crystal; space group; system; method; remark; result
HgIn2Se4; I-4; -; ensemble Monte Carlo (on r2SCAN's valleys corrected by HSE06); -; "transient electron drift velocity averaged over the initial 50 nm at 100 kV/cm 3.65 10⁷ cm/s; electron drift velocity under an applied field of 100 kV/cm 0.68 10⁷ cm/s"
chalcopyrite CuAlSe2; I-42d; -; ensemble Monte Carlo (on r2SCAN's valleys corrected by HSE06); -; "transient electron drift velocity averaged over the initial 50 nm at 100 kV/cm 3.28 10⁷ cm/s; electron drift velocity under an applied field of 100 kV/cm 1.10 10⁷ cm/s"
CdCu₂SiS₄; Pmn2₁, orthorhombic; -; ensemble Monte Carlo (on r2SCAN's valleys corrected by HSE06); -; "transient electron drift velocity averaged over the initial 50 nm at 100 kV/cm 2.30 10⁷ cm/s; electron drift velocity under an applied field of 100 kV/cm 1.24 10⁷ cm/s"
Cu2MgSiSe3S; Cm; bands: hse06, direction: fastest, kelvin: 300, field: 100, length: 50, height: 1.2; ensemble Monte Carlo (on r2SCAN's valleys corrected by HSE06, with an input set by hand); with an input chosen by hand; "transient electron drift velocity averaged over the initial 50 nm at 100 kV/cm 2.44 10⁷ cm/s; electron drift mobility in the field direction from Monte Carlo simulation 790 cm²/Vs"
AlZnAsSe; R3m, rhombohedral; -; ensemble Monte Carlo (on r2SCAN's valleys corrected by HSE06); -; "transient electron drift velocity averaged over the initial 50 nm at 100 kV/cm 2.95 10⁷ cm/s; electron drift velocity under an applied field of 100 kV/cm 1.08 10⁷ cm/s"
KZnAs (potassium zinc arsenide); P6₃/mmc, hexagonal; bands: hse06, direction: fastest, kelvin: 300, field: 100, length: 50; ensemble Monte Carlo (on r2SCAN's valleys corrected by HSE06); -; "transient electron drift velocity averaged over the initial 50 nm at 100 kV/cm 4.66 10⁷ cm/s; electron drift mobility in the field direction from Monte Carlo simulation 1800 cm²/Vs"
BaCuScSe₃ (barium copper scandium selenide); Cmcm, orthorhombic; bands: hse06, direction: fastest, kelvin: 300, field: 100, length: 50, mass: 0.4; ensemble Monte Carlo (on r2SCAN's valleys corrected by HSE06, with an input set by hand); with an input chosen by hand; "transient electron drift velocity averaged over the initial 50 nm at 100 kV/cm 0.54 10⁷ cm/s; electron drift mobility in the field direction from Monte Carlo simulation 62 cm²/Vs"
CuPt-ordered Ga₀.₅Al₀.₅As; R3m, rhombohedral; -; ensemble Monte Carlo (on r2SCAN's valleys corrected by HSE06); -; "transient electron drift velocity averaged over the initial 50 nm at 100 kV/cm 3.90 10⁷ cm/s; electron drift velocity under an applied field of 100 kV/cm 1.01 10⁷ cm/s"
Zn₄BeS₅ (zinc beryllium sulfide); I4̄m2, tetragonal; -; ensemble Monte Carlo (on r2SCAN's valleys corrected by HSE06); -; "transient electron drift velocity averaged over the initial 50 nm at 100 kV/cm 1.76 10⁷ cm/s; electron drift velocity under an applied field of 100 kV/cm 1.74 10⁷ cm/s"
MgBe₂P₂ (magnesium beryllium phosphide); P3̄m1, trigonal; bands: hse06, direction: fastest, kelvin: 300, field: 100, length: 50, alpha: 0.37; ensemble Monte Carlo (on r2SCAN's valleys corrected by HSE06, with an input set by hand); with an input chosen by hand, with couplings borrowed from higher states; "transient electron drift velocity averaged over the initial 50 nm at 100 kV/cm 1.64 10⁷ cm/s; electron drift mobility in the field direction from Monte Carlo simulation 400 cm²/Vs"
ZnIn₂Te₄ (zinc indium telluride); I4̄, tetragonal; bands: hse06, direction: fastest, kelvin: 300, field: 100, length: 50, height: 0.34; ensemble Monte Carlo (on r2SCAN's valleys corrected by HSE06, with an input set by hand); with an input chosen by hand; "transient electron drift velocity averaged over the initial 50 nm at 100 kV/cm 2.59 10⁷ cm/s; electron drift mobility in the field direction from Monte Carlo simulation 1100 cm²/Vs"
AgZn2InS4; I-42m; bands: hse06, direction: fastest, kelvin: 300, field: 100, length: 50, mass: 0.18, screening: 0.062; ensemble Monte Carlo (on r2SCAN's valleys corrected by HSE06, with an input set by hand); with an input chosen by hand; "transient electron drift velocity averaged over the initial 50 nm at 100 kV/cm 2.13 10⁷ cm/s; electron drift mobility in the field direction from Monte Carlo simulation 480 cm²/Vs"
β-GaLiO₂; -; bands: hse06, direction: fastest, kelvin: 300, field: 100, length: 50, alpha: 0.93; ensemble Monte Carlo (on r2SCAN's valleys corrected by HSE06, with an input set by hand); with an input chosen by hand; "transient electron drift velocity averaged over the initial 50 nm at 100 kV/cm 0.92 10⁷ cm/s; electron drift mobility in the field direction from Monte Carlo simulation 200 cm²/Vs"
AgZn₂GaSe₄ (silver zinc gallium selenide); I4̄2m, tetragonal; -; ensemble Monte Carlo (on r2SCAN's valleys corrected by HSE06); -; "transient electron drift velocity averaged over the initial 50 nm at 100 kV/cm 3.74 10⁷ cm/s; electron drift velocity under an applied field of 100 kV/cm 0.70 10⁷ cm/s"
CdCu₂SiSe₄; I4̄2m, tetragonal; -; ensemble Monte Carlo (on r2SCAN's valleys corrected by HSE06); -; "transient electron drift velocity averaged over the initial 50 nm at 100 kV/cm 3.58 10⁷ cm/s; electron drift velocity under an applied field of 100 kV/cm 0.78 10⁷ cm/s"